| Compound | Space group | Theory | Mean Bader basin volume (Sc) [Å³] | Mean Bader basin volume (Ti) [Å³] | Mean Bader basin volume (Ni) [Å³] | Mean Bader basin volume (Si) [Å³] |
|---|---|---|---|---|---|---|
| ScTiNiSi2 | C2/m | r2SCAN | 10.3 | 11.6 | 15.1 | 18.7 |